Simulation summary

* one Ir atom on free-standing pristine monolayer 1T-PtS2: RPBE on r2SCAN+rVV10 geometries (remark: the same calculation in r2SCAN+rVV10 missed its lab check; at its deepest site the atom has taken the place of one Pt, which it pushed off) E_ads at the most favorable site, referenced to the isolated atom, positive for binding 3.90 eV
* step from cyclo[C(CHCH₃)CHCHCHCH]* and O* (initial state) to cyclo[C(CHCH₂)CHCHCHCH]* and OH* (final state) on the Rh(100) facet: harmonic transition-state theory on RPBE//rev-vdW-DF2 (remark: a lower path, on which other bonds change too, may exist) log10 of the site-normalized forward rate constant in s⁻¹ at unit coverages, 200 °C 3.4, log10 of the site-normalized forward rate constant in s⁻¹ at unit coverages, 300 °C 5.0, log10 of the site-normalized forward rate constant in s⁻¹ at unit coverages, 400 °C 6.1, log10 of the reverse rate constant in s⁻¹ at 300 °C, per site at unit coverages 2.9
* HfO₂ on SiO₂ (both amorphous), Hf atom (bonded to 7 O at 2.04 to 2.33 Å; 3.3 Å from the defect's centre; 0.2 Å into the amorphous HfO2 from the interface) at interstitial O (charge 0; 2.2 Å into the amorphous SiO2 from the interface) in a stack: r2SCAN ΔSCF on HSE06 geometries (remark: atoms' shifts narrowly missed their lab check; one small model of the interface; the frozen core made Hf's shifts 21% too large in test molecules) ΔEB(Hf 4f) referenced to the average line position inside the a-HfO₂ layer without the defect 0.84 eV
* zincblende GaSb, Cr substitutional on Ga, total spin moment of 3 μB in the 0 charge state and 4 μB in the -1 charge state: r²SCAN (remark: may be a broken-symmetry spin state) mass-weighted displacement ΔQ between charge states 0 and -1 2.70 amu^½ Å, largest shift in atomic position between the relaxed 0 and -1 charge states 0.10 Å
* amorphous gallium-zinc oxide (2:1 Ga:Zn), O atom (bonded to 3 Ga; 3.51 Å from the defect) at an O vacancy (charge 0; the missing O was bonded to 3 Ga; nearest metals Ga at 1.4 Å, Ga at 1.9 Å, Ga at 2.7 Å, Zn at 3.2 Å and Ga at 3.5 Å): r²SCAN (remark: not checked against measurements; a learned potential made the glass; with the core hole its sign may differ) initial-state chemical shift of the O 1s binding energy from its mean in the defect-free film 0.22 eV, initial-state contribution to the O 1s binding energy shift, referenced to the same atom with no defect present -0.20 eV
* gas-phase protonolysis TS for Rh(CH₂CHCH₂)₃ + CH₃CH₂OH → Rh(CH₂CHCH₂)₂(CH₃CH₂O) + CH₃CHCH₂, on the singlet surface: ωB97X-D3(BJ) abs(ν_imag) 1305 cm⁻¹, sum of Hirshfeld charges on the atoms of the first reactant 0.10 e
* Ga₂O₃ in the amorphous state, O atom (bonded to 3 Ga; 2.98 Å from the defect) at an O vacancy (charge +2; the missing O was bonded to 3 Ga; nearest metals Ga at 1.6 Å, Ga at 2.1 Å, Ga at 2.2 Å, Ga at 3.1 Å and Ga at 3.3 Å): r²SCAN (remark: not checked against measurements; a learned potential made the glass; includes a lasting rearrangement of the glass; without the cell's charged background, about 0.2 eV higher per unit of positive charge; with the core hole its sign may differ) initial-state chemical shift of the O 1s binding energy from its mean in the defect-free film -0.15 eV, initial-state contribution to the O 1s binding energy shift, referenced to the same atom with no defect present 0.39 eV
* HfO₂ (polar orthorhombic, No. 29) doped with Sc and P on 6.25% and 6.25% of the cation sites respectively, no applied stress, one quasirandom Hf₂₈Sc₂P₂O₆₄ supercell, single-domain homogeneous reversal, Pbcm-mediated, O crossing from one side of the cation planes to the other: r2SCAN+rVV10 (remark: not checked against measurements) polarization reversal barrier 171.6 meV per formula unit, energy difference between the reversed and initial states at fixed dopant positions -7.6 meV per formula unit, Ps = ΔP/2 along the c axis 81.6 μC/cm2
* Co substituting for Al at the Σ5 (310)[001] symmetric tilt grain boundary in L1_2-Al₃Sc, substitutional at the most open Al site, one solute per 1.06 nm²: r²SCAN (remark: not checked against measurements) energy of the segregated solute minus that of the solute on a substitutional site in bulk Al₃Sc -0.10 eV
* the reactant complex of the gas-phase protolysis Sn(NH2)2Cl2 + NH3 → Sn(NH2)3Cl + HCl, singlet: ωB97X-D3(BJ) S_rel (298 K, 1 bar, separated reactants as zero) -158.7 J/(mol K), sum of Hirshfeld charges on the atoms of the first reactant -0.33 e
* rocksalt MgO, Rh substitutional on Mg, total spin moment of 0 μB in the +1 charge state and 1 μB in the 0 charge state: DD-r2SCAN mass-weighted displacement ΔQ between charge states +1 and 0 1.58 amu^½ Å, largest shift in atomic position between the relaxed +1 and 0 charge states 0.22 Å
* ruthenium (0001) bearing a complete H adlayer in the fcc positions, O atom (in C8H21HfO4; bonded to H, C and Hf) of reacted Hf(OEt)4 (turned into C8H21HfO4 (with H from the slab, on Ru)), surface coverage 0.63 nm⁻²: RPBE ΔSCF on r2SCAN+rVV10 geometries (remark: not checked against measurements; other products may be lower) core-level O 1s binding-energy shift (relative to O bonded to C and Hf in gaseous Hf(OEt)4, a mean over 4 such atoms, after adding the adsorbate-free surface's work function) 1.53 eV
* initial intermediate in aqueous-phase Si–O bond breaking by H₂PO₄⁻ in the Si(OSiH₃)(OH)₂–OH cluster model of SiO₂, 3 further explicit waters, etchant at 1 mol/L, associative path; at this point: adduct: B3LYP-D4/C-PCM Si–O distance to the leaving group 1.691 Å
* NH₂/NH-terminated β-Si₃N₄(0001) (6.0 NH₂ nm⁻², 6.0 NH nm⁻²), reaction N-H* + Cu(dmap)2 → N-Cu(dmap)* + Hdmap (first ligand exchange; dmap = 1-dimethylamino-2-propoxo), 1.50 nm² simulation cell: r2SCAN+rVV10 ZPE contribution to the surface reaction barrier Ea, referenced to the adsorbed reactant -0.12 eV, ZPE correction to the transition state energy, referenced to the separated reactants -0.11 eV, ZPE correction to the adsorption energy of the unreacted adsorbed state 0.01 eV, ΔZPE of reaction (separated reactants → separated products) 0.02 eV
* HfZrO4 [Pc], Al on Hf's site next to F on O's site, polar orthorhombic phase, Hf and Zr in alternate (001) planes, charge -1, spin 1/2, on the O site with 2 Hf and 1 Zr at a mean 2.11 Å, about C1 symmetry, nucleus: O with 2 Zr at 2.13 to 2.18 Å and 2 Hf at 2.13 to 2.29 Å, 2.18 Å from the atom with the most spin: HSE local p-channel spin population (PAW-sphere projection) 0.018 electrons
* bare Si0.5Ge0.5(100), with buckled dimers (p(2×2)), one impact of a neutral 25 eV Ar atom, incident along the normal, on a line that passes 0.80 Å from Ge at the top and 1.81 Å from Ge 1.5 Å below the top, slab at 0 K: r2SCAN+rVV10 on r2SCAN geometries (remark: not checked against measurements; one trajectory, not a mean) ΔE from the pre-impact slab and free projectile to the relaxed slab and everything that left it, at rest 1.64 eV
* gaseous [GaH3]2, name: gallium trihydride dimer: binary-encounter-Bethe (BEB) theory on G0W0 levels//ωB97X-D3(BJ) (remark: not checked against measurements) total ionisation cross section σ_ion for 12 eV electrons 0.117 Å², total ionisation cross section σ_ion for 15 eV electrons 1.39 Å², total ionisation cross section σ_ion for 20 eV electrons 3.48 Å², total ionisation cross section σ_ion for 30 eV electrons 6.18 Å², total ionisation cross section σ_ion for 50 eV electrons 8.28 Å², total ionisation cross section σ_ion for 70 eV electrons 8.67 Å²
* SiGe (F-43m) with Be replacing 3.12% of the Si atoms (7.3×10²⁰ cm⁻³), non-SOC calculation, ordered alloy host at its undoped r2SCAN lattice constants, periodic neutral impurity array: TASK on r2SCAN geometries (remark: the same calculation in HSE06 missed its lab check) calculated doping-induced band gap change between the host-like band edges -0.094 eV
* uncoated NiAl(110) substrate, ordered monolayer of the phosphonic acid C7H9O3P (R-PO(OH)2 → RPO3H* + ½ H2, R = benzyl): optB88-vdW on rev-vdW-DF2 geometries (remark: not checked against measurements; a small difference, which magnifies errors) energy change per molecule added on taking the packing density from 3.46 to 4.33 per nm² (negative if energy is released) -2.8 eV
* amorphous In-Zn oxide (In:Zn = 1:3), O atom (bonded to 2 In and 2 Zn at 1.97 to 2.27 Å), defect-free, quenched sample 5: HSE06 on r2SCAN geometries (remark: such values missed their lab check; a learned potential made the glass) ¹⁷O QCC (C_Q) -2.55 MHz
* Si-O bond breaking by F⁻(aq) in SiO₂ modeled as a Si(OH)F₂-OSiH₃ cluster, with 4 extra explicit water molecules and 1 M etchant, via an associative route: ωB97M-V/C-PCM//B3LYP-D4 (remark: this method missed its lab check; in ωB97M-V/SMD it lies below a neighboring minimum, so is no barrier from that side; the vibrations don't confirm a saddle) first transition-state free energy referenced to the reactants at infinite separation (silicon–fluorine bond formation, 25 °C) 14.1 kJ/mol
* amorphous In-Ga-Zn oxide (In:Ga:Zn = 3:1:1), In atom (with a share of the trapped electrons; neighbours O at 2.16, 2.17 and 2.22 Å; nearest metal In at 3.04 Å; 2.89 Å from the defect) at interstitial H (charge -1; as a hydroxyl; nearest metals Ga at 2.4 Å, Zn at 2.5 Å, In at 2.6 Å, In at 2.8 Å and In at 2.9 Å): LAK on r2SCAN geometries (remark: such values missed their lab check, which had only other elements; a learned potential made the glass; it may ionize in a larger cell; metals trap two of the electrons, and in HSE06 such forms are almost never as stable as charge +1; includes a lasting rearrangement of the glass) QCC C_Q for In-115 -172 MHz, EFG tensor asymmetry 0.75
* Pca2_1 HfO₂(111) ferroelectric capacitor with Au(111) electrodes under short-circuit boundary conditions, thickness 6 cation planes, fcc-Au strained in plane to the ferroelectric, atomically sharp interfaces, monodomain, polarization with respect to the cubic fluorite phase: RPBE on r2SCAN+rVV10 geometries (remark: not checked against measurements; the electrode is strained by up to 7.7%; an electrode reconstructed) out-of-plane electric field in the film (negative when opposite to the polarization) -3.5 MV/cm
* amorphous mixed oxide of indium, gallium and zinc in the atomic proportions 3:2:1, O atom (bonded to 3 In and 1 Ga; 3.82 Å from the defect) at an O vacancy holding one H (charge +1; as H on metal; the missing O was bonded to 3 In; nearest metals In at 2.0 Å, In at 2.5 Å, In at 3.2 Å, In at 3.3 Å and Ga at 3.5 Å): HSE06 on r2SCAN geometries (remark: such values missed their lab check; a learned potential made the glass) ¹⁷O QCC (C_Q) 3.29 MHz
* amorphous indium-gallium oxide (3:1 In:Ga), H atom (neighbours Ga at 1.68 Å (which has 4 O), In at 1.88 Å (4 O); nearest O at 2.43 and 2.44 Å) at an O vacancy with one H 3.4 Å away (charge 0; as H on metal; the missing O was bonded to 2 In and 1 Ga; the metals nearest to the vacant site are In at 2.0 Å, In at 2.1 Å, In at 3.4 Å, In at 3.5 Å and In at 3.7 Å): HSE06 on r2SCAN geometries (remark: not checked against measurements; a learned potential made the glass; this form is never the stable one in HSE06) Fermi contact term of the ¹H hyperfine interaction 9.5 MHz, smallest-magnitude principal value of the ¹H hyperfine tensor 8.1 MHz, ¹H A-tensor principal value (middle by absolute value) 8.3 MHz, ¹H A-tensor principal value (largest by absolute value) 12.1 MHz
* MgZnO₂ (Pmc21) with 12.5% of the Mg sites occupied by In (2.6×10²¹ cm⁻³), periodically doped ordered alloy, neutral impurities, r2SCAN cell parameters from before doping: r²SCAN (remark: not checked against measurements) spin-orbit correction to the Fermi energy measured from the conduction band minimum of the undoped host with rigid bands at the same electron density -0.001 eV
* clean Mo(110) surface, band of the umbrella of CH3 bonded to In and Mo (one mode per cell) at the reacting site after the step InMe3 → InMe2* + Me*, slab model with a cell area of 1.1 nm²: r2SCAN+rVV10 (remark: such values missed their lab check in r2SCAN+rVV10; the product may have lower forms) harmonic frequency 1169 cm⁻¹, harmonic frequency ω of the deuterated analog (D for H) 882 cm⁻¹
* a single V adatom on Pd(111): GGA-PBEsol (remark: functionals disagree on its spin) shortest adatom–Pd bond length at the saddle point of the hop with the lowest activation energy 2.16 Å, elevation above the unadsorbed surface's outermost atom at the activated state of the easiest hop 1.36 Å, atoms-in-molecules (AIM) charge at the saddle point of the minimum-barrier hop 1.04 e, unsigned Hirshfeld spin moment of the adatom in the transition state for the easiest hop 0.00 Bohr magnetons
* reaction Al(hfac)I2* → AlI2* + hfac* on Al/Cu-terminated η2-CuAl(001) (axes b < c < a), hfac: hexafluoroacetylacetonate: r2SCAN+rVV10//rev-vdW-DF2 (remark: the same calculation in rev-vdW-DF2 missed its lab check; DFT didn't follow the whole path) ETS − EIS, with the adsorbed reactant as initial state 0.88 eV, transition-state energy relative to the gas-phase reactant -2.31 eV
* gaseous Sn(allyl)2, name: bis(allyl)tin: binary-encounter-Bethe (BEB) theory on G0W0 levels//ωB97X-D3(BJ) (remark: this method missed its lab check) maximum total electron ionization cross section σ_max 21.4 Å²
* Co(0001) clean surface, reaction OMe* → H2C=O* + H* (ligand's decomposition on a metal; following MeOH → OMe* + H), 0.84 nm² simulation cell: r2SCAN+rVV10 (remark: not checked against measurements) reaction energy (ΔE_rxn) 0.60 eV, reaction energy to the product at the most stable site found 0.45 eV
* amorphous indium-gallium oxide (1:5 In:Ga), Ga atom (bonded to 4 O at 1.84 to 1.92 Å), pristine structure from quench run 5: HSE06 on r2SCAN geometries (remark: such values missed their lab check; a learned potential made the glass) ⁷¹Ga quadrupole coupling constant (C_Q) 21.0 MHz